r2SCAN + transition-state theory with r2SCAN vibrations run on palladium adatom on the Si termination of MnP-type PdSi(100), ideal, unreconstructed surface (remark: this method missed its lab check on pure metals' adatoms; its lowest form is Pd on Si's site plus Si adatom; a lower form of the defect may exist; may not be converged with the cell's size; another, rearranged cut of this plane is lower; this ideal face wouldn't be stable in equilibrium) finished: log10 of the defect's own diffusion coefficient in cm²/s at 300 °C (along [010]) = -7.2, log10 of the surface mass-transport diffusivity δD in cm³/s at 100 °C (along [010], stoichiometric crystal) = -23.1, log10 of the surface mass-transport diffusivity δD in cm³/s at 300 °C (along [010], stoichiometric crystal) = -19.4, log10 of the surface mass-transport diffusivity δD in cm³/s at 400 °C (along [010], stoichiometric crystal) = -18.3
B3LYP-D4/C-PCM run on TS3 for Si–N cleavage in Si(OH)3-NHSiH3 (Si3N4 cluster model) by OH⁻ in water, 2 further explicit waters, etchant at 1 mol/L, associative path; at this point: Si-N breaks and H transfer finished: Si-N distance (bond to the leaving group) = 2.156 Å, magnitude of the imaginary frequency = 781 cm-1
optB86b-vdW on r2SCAN geometries run on Ni2Si (Pnma), Be migration by the vacancy mechanism, on Ni's site, paired with a vacancy of Ni, axes b < a < c (remark: not checked against measurements; activation energies built on it missed their lab check) finished: migration barrier (along [010]) = 1.13 eV, upper bound on the migration barrier (within the (001) plane) = 1.37 eV, upper bound on the migration barrier (in all three dimensions) = 1.37 eV, top of the highest hop in which the guest moves (above the lowest guest-vacancy pair) = 1.05 eV
r2SCAN ΔSCF on r2SCAN+rVV10 geometries run on uncovered (110) face of tungsten, C atom (bonded to H and 2 C, and to W of the surface; C-C 1.50 to 1.52 Å, C-surface W 2.24 Å; one of 2 alike) of intact adsorbed RuCp2, areal coverage of 0.88 per square nanometer (remark: not checked against measurements; partly dissociated, with a bond stretched by over 18%) finished: core-level C 1s binding-energy shift (relative to C bonded to H, 2 C and Ru in gaseous RuCp2, after adding the adsorbate-free surface's work function) = -1.45 eV, initial-state part of the C 1s shift (relative to C bonded to H, 2 C and Ru in gaseous RuCp2, after adding the adsorbate-free surface's work function) = 1.25 eV, final-state (screening) part of the C 1s shift (relative to C bonded to H, 2 C and Ru in gaseous RuCp2, after adding the adsorbate-free surface's work function) = -2.70 eV
BEEF-vdW on rev-vdW-DF2 geometries run on clean β-Ga2O3(010), ordered monolayer of the amine C8H19N (R-NH2 → RNH2*, R = octyl) (remark: not checked against measurements; the uncoated surface has a lower, rebuilt form; a small difference, which magnifies errors; at one density or more, includes a rearrangement of the surface) finished: reaction energy per added molecule (on going from 1.46 to 2.91 per nm², negative if favourable) = -1.6 eV, reaction energy per added molecule (on going from 2.91 to 4.37 per nm², negative if favourable) = -1.4 eV
RPBE//rev-vdW-DF2 run on the reaction MoH2Cp2* → MoH2(cyclo[CCHCHCHCH])(Cp)* + H* on Si-terminated tetragonal MoSi2(112) precovered with 4.8 CH3 per nm², 1.65 nm² cell (remark: the reactant is unbound in this method, so this means little) finished: activation barrier from the adsorbed reactant = 3.32 eV
r2SCAN-D4/SMD//B3LYP-D4 with 12 explicit outer waters run on C2H4NO2⁻ binding to [Cd(C2H4NO2)(H2O)4]⁺ in water to give [Cd(C2H4NO2)2(H2O)2] with release of 2 H2O, ligand, in any protonation state: glycinate (remark: the same calculation in ωB97M-V/SMD missed its lab check; the method's mean absolute error on like measurements is 2.9 log units) finished: log10 of the binding constant at 25 °C = 1.1
r2SCAN+rVV10//rev-vdW-DF2 run on Cu(C2H5)* → Cu(C2H4)* + H*, Al/Cu-terminated θ-CuAl2(101) (remark: this method puts whole depositions too far uphill) finished: reaction energy (each species adsorbed separately) = 0.31 eV
r²SCAN run on rocksalt MgO, V_Mg-mediated Sc_Mg diffusion, path: the lowest for long-range travel, charge -1 (remark: not checked against measurements) finished: lowest principal value of the saddle's elastic dipole less the ground state's orientation average (positive if it expands the crystal) = -4.6 eV, middle principal value of the saddle's elastic dipole less the ground state's orientation average (positive if it expands the crystal) = -2.3 eV, highest principal value of the saddle's elastic dipole less the ground state's orientation average (positive if it expands the crystal) = 19.2 eV
DD-PBE0 run on a-In-Sn-Zn-O (In:Sn:Zn = 1:1:1) containing an H_i defect (remark: a learned potential made the glass; not checked against measurements; leaves out levels buried in the valence band; some of its traps are shallow in r2SCAN, and may ionise in a larger cell) finished: standard deviation over sites of the filled Kohn-Sham defect level (charge -1, as a hydroxyl beside two trapped electrons) = 0.47 eV
rev-vdW-DF2 run on the reaction O3* → O2* + O* on Ru(10-15) precovered with 1.8 (Cp) per nm², 1.69 nm² cell (remark: this method missed its lab check on clean surfaces' barriers; the layer rearranges into a higher form than its reference, and a lower one may exist; no saddle, as the path falls straight to the products; a reactant or product has no intact minimum) finished: energy of the proposed path's top relative to the gas-phase reactant = -3.90 eV
harmonic transition-state theory on r2SCAN+rVV10//rev-vdW-DF2 run on the reaction AlH3(N(CH3)3)* → AlH2(N(CH3)3)* + H* on Al-terminated Al3Ti(110) precovered with 17.1 Al per nm², 1.4 nm² cell (remark: the same calculation in rev-vdW-DF2 missed its lab check on clean surfaces' barriers; the saddle has no imaginary mode on a rigid slab; may be too fast, as any rise to the separated fragments isn't counted) finished: log10 of the forward rate constant in s⁻¹ (200 °C) = 10.0, log10 of the forward rate constant in s⁻¹ (300 °C) = 10.6, log10 of the forward rate constant in s⁻¹ (400 °C) = 11.0, log10 of the reaction probability per collision from the gas (300 °C) = 0.0
HSE06-D3(BJ)//r2SCAN+rVV10 run on (111) face of β-PbF2, reaction Pb* + F* + SiCl4(g) → PbCl* + SiFCl3(g) at a top Pb atom (originally bonded to 7 F), simulation cell with a 1.35 nm² cross-section parallel to the surface (remark: not checked against measurements; may include a rearrangement of the surface) finished: reaction energy of the ligand's uptake = -0.69 eV
GGA-PBEsol run on ZnO (wurtzite), Cd content 8.33% of cation sites, (0001) thin film under +1% biaxial strain, one quasirandom Zn44Cd4O48 supercell (remark: not checked against measurements; the gap is narrow, which makes responses unsure) finished: longitudinal sound speed along c at open circuit = 5.94 km/s
r2SCAN+rVV10 run on isolated Sb adatom on F-covered Si(111) (F bound 1:1 to the top-layer Si atoms) (remark: an idealized termination) finished: distance to the nearest F atom (at the easiest hop's saddle) = 3.52 Å, height above the clean surface's outermost atom (at the easiest hop's saddle) = 2.98 Å, Bader charge (at the easiest hop's saddle) = 0.05 e, magnitude of its Hirshfeld spin moment (at the easiest hop's saddle) = 2.90 μB
ωB97M-V/SMD//B3LYP-D4 run on H3PO4-promoted aqueous hydrolysis of the B–O bond in the borosilicate glass model cluster B(OH)F–OSi(OH)3, 3 additional explicit water molecules, 1 M etchant, associative mechanism (remark: this method missed its lab check) finished: electronic energy of the third transition state relative to the separated reactants (H transfer) = -32.0 kJ/mol
r2SCAN+rVV10 run on polar orthorhombic HfO2 (space group 29) with cation-site Y at 6.25% and compensating O vacancies on 1.56% of the O sublattice, Hf30Y2O63 SQS supercell, one configuration, matched to the polar phase's (111) plane at +1% biaxial strain, own lowest-energy orientation (remark: not checked against measurements) finished: shortest edge of the pseudocubic cell = 5.056 Å, middle edge of the pseudocubic cell = 5.093 Å, longest edge of the pseudocubic cell = 5.263 Å
GGA-PBEsol run on Hf diffusion along the coincidence interface between Cu (111) and the Ta-terminated (0001) face of WC-type TaN, domain-matched at 4:3 surface unit cells, 30° twist, TaN carrying strains of -0.6% and -0.6% (remark: the same calculation in r2SCAN missed its lab check; an idealized interface) finished: energy of the substitutional Hf above the most stable state of Hf there = 0.00 eV, energy of the pair of substitutional Hf and a vacancy on Cu sites above the most stable state of Hf there = 0.11 eV, energy of the Hf interstitial or interstitialcy above the most stable state of Hf there = 0.64 eV
r2SCAN with a full core hole run on amorphous indium gallium zinc oxide with an atomic ratio of In:Ga:Zn = 3:2:1, O atom (neighbours In at 2.02 Å (which has 5 O), In at 2.06 Å (5 O), In at 2.10 Å (6 O)), quenched sample no. 7, free of defects, convolved with a 1 eV broadening function, energies calibrated on the observed peak of ZnO (remark: not checked against measurements; a learned potential made the glass) finished: peak cross-section of the O K-edge absorption (1st of 3 peaks) = 0.89 Mb, peak cross-section of the O K-edge absorption (2nd of 3 peaks) = 0.95 Mb, peak cross-section of the O K-edge absorption (3rd of 3 peaks) = 0.40 Mb
harmonic transition-state theory on optB88-vdW//rev-vdW-DF2 run on the reaction MoCl2* → MoCl* + Cl* on Si-terminated Mo5Si3(110) (remark: the same calculation in rev-vdW-DF2 missed its lab check on barriers; the barrier may be too low, as DFT didn't follow the whole path) finished: log10 of the forward rate constant in s⁻¹ (200 °C) = 1.0, log10 of the forward rate constant in s⁻¹ (300 °C) = 3.2, log10 of the forward rate constant in s⁻¹ (400 °C) = 4.7, log10 of the backward rate constant in s⁻¹ (300 °C, per site at unit coverages) = 4.0
HSE run on cubic Y2O3 (Ia-3), Ge on Y's site next to interstitial H, charge -1, spin 1/2, on the Y site with 6 O at a mean 2.28 Å, about C1 symmetry, nucleus: O with 3 Y at 2.19 to 2.21 Å, 3.01 Å from the atom with the most spin (remark: this charge is never the stable one) finished: net p spin on the atom (in its PAW sphere) = 0.010 electrons
r²SCAN run on corundum (Al2O3), yttrium–oxygen defect pair (Y_Al–O_i), charge +1, C1 symmetry, local vibrational mode: the only one, mainly a stretch of O-O finished: share of the mode's kinetic energy (on an O 1.35 Å from the defect's O) = 0.48, share of the mode's kinetic energy (on the defect's O) = 0.48, angle of the motion from the c axis (for the defect's O) = 76 degrees
BEEF-vdW on rescaled rev-vdW-DF2 geometries run on atomic N adsorbed as a layer on the Al-terminated (100) face of NiAl, N areal density 10.6 atoms nm⁻² (remark: the same calculation in rev-vdW-DF2 missed its lab check on pure metals; the clean slab may be magnetic) finished: mean adsorption energy per N atom (N taken from gaseous NH3 minus 3/2 H2, negative if exothermic) = -0.55 eV
G0W0@ωB97X-D3(BJ)//ωB97X-D3(BJ) run on gaseous CoI(CO)2, name: dicarbonyliodocobalt (remark: not checked against measurements) finished: binding energy of occupied level 1 (counted from the highest, with levels of like energy grouped) = 8.6 eV, binding energy of occupied level 2 (counted from the highest, with levels of like energy grouped) = 8.9 eV, binding energy of occupied level 3 (counted from the highest, with levels of like energy grouped) = 8.9 eV, binding energy of occupied level 4 (counted from the highest, with levels of like energy grouped) = 9.0 eV, binding energy of occupied level 5 (counted from the highest, with levels of like energy grouped) = 9.4 eV, binding energy of occupied level 6 (counted from the highest, with levels of like energy grouped) = 9.6 eV
r2SCAN molecular dynamics run on reconstructed NH2,NH-terminated amorphous Si3N4 after addition of HCl at 6.9 per nm², recoil ejection of SiCl2 from the surface, single trajectory, recoil energy 28.07 eV, whole SiCl2 group kicked along the outward surface normal, 2 Si–N bonds to the surface, group's Si atom 4.09 Å below the topmost atom, 1.16 nm² cell, 0 K (remark: a learned potential made the glass) finished: gain in potential energy (at 61.04 fs) = 13.16 eV, gain in potential energy (at 71.54 fs) = 13.92 eV, gain in potential energy (at 83.54 fs) = 14.70 eV, gain in potential energy (at 104.54 fs) = 15.31 eV, gain in potential energy (at 118.04 fs) = 14.17 eV
HSE06 on r2SCAN geometries run on amorphous In-Ga-Zn oxide (In:Ga:Zn = 3:1:2), Zn atom (bonded to 4 O; 3.93 Å from the defect) at an O vacancy holding one H (charge -1; as H on metal; the missing O was bonded to 3 In and 1 Ga; nearest metals In at 2.0 Å, Ga at 2.1 Å, In at 2.2 Å, In at 2.2 Å and Zn at 3.3 Å) (remark: such values missed their lab check; a learned potential made the glass; it may ionize in a larger cell; metals trap two of the electrons, and in HSE06 such forms are almost never as stable as charge +1; the sign means little, as η is near 1) finished: quadrupole coupling C_Q of ⁶⁷Zn = -11.6 MHz
r2SCAN ΔSCF on HSE06 geometries run on amorphous InGaZnO4 capped with amorphous SiO2, Zn atom (bonded to 1 N at 1.91 Å and 3 O at 1.92 to 2.08 Å; bonded to the added N; 0.5 Å into the amorphous InGaZnO4 from the interface) at an O vacancy with added N (charge +1; 0.3 Å into the amorphous InGaZnO4 from the interface) in a stack (remark: atoms' shifts narrowly missed their lab check; one small model of the interface; includes a wider rearrangement of the stack) finished: core-level Zn 2p binding-energy shift (relative to the same atom without the defect) = 0.38 eV
r2SCAN on HSE06 geometries run on 2H-AlN, germanium–lithium defect pair (Ge_Al–Li_Al), charge +1, spin 1, about C1 symmetry, nucleus: Al with 4 N at 1.86 to 1.90 Å, 4.61 Å from the atom with the most spin (remark: the ground state is unsure; the isotropic part lacks core polarization) finished: isotropic ²⁷Al hyperfine coupling a = -13.3 MHz, axial ²⁷Al hyperfine coupling b (A∥ = a + 2b) = 0.48 MHz
r2SCAN+rVV10//rev-vdW-DF2 run on NH2–H bond-breaking step NH3* → NH2* + H* on Al-terminated D023-ZrAl3(110) (remark: the same calculation in rev-vdW-DF2 missed its lab check) finished: activation barrier from the adsorbed reactant = 1.16 eV, energy of the transition state relative to the gas-phase reactant = 0.13 eV
r2SCAN+rVV10 run on diamond(100)-(2×1) with one H per dimer atom, HF coverage 4.0 nm⁻², simulation cell with a 1.01 nm² cross-section parallel to the surface (remark: a rebuilt layer, which a real surface needn't reach) finished: mean Bader charge (added F bonded to 1 H) = -0.77 e, mean F-H bond length (added F bonded to 1 H) = 0.951 Å
r2SCAN+rVV10 run on α-cristobalite SiO2(101) surface with 4.9 single silanol groups/nm², reaction O-SiH(NMe2)2* + glycol → O-SiH(NMe2)(OCH2CH2OH)* + HNMe2 (co-reactant's ligand exchange; following O-H* + SiH(NMe2)3 → O-SiH(NMe2)2* + HNMe2; the grafted Si is bonded to one O of the surface), calculated in a cell of 1.63 square nanometers finished: highest occupied level of the slab (before the step, relative to vacuum) = -5.45 eV, lowest unoccupied level of the slab (before the step, relative to vacuum) = -1.02 eV, highest occupied level of the slab (after the step, with any gaseous product gone, relative to vacuum) = -5.60 eV, lowest unoccupied level of the slab (after the step, with any gaseous product gone, relative to vacuum) = -0.95 eV
r2SCAN+rVV10 run on bare Ta(110), O atom (bonded to C, and to 2 Ta of the surface) of intact adsorbed hexafluoroacetylacetone (enol), coverage 0.81 per nm² finished: bond length O-C = 1.42 Å, shortest bond length O-Ta (to the surface) = 2.09 Å, longest bond length O-Ta (to the surface) = 2.13 Å, height above the adsorbate-free surface's top heavy atom = 1.6 Å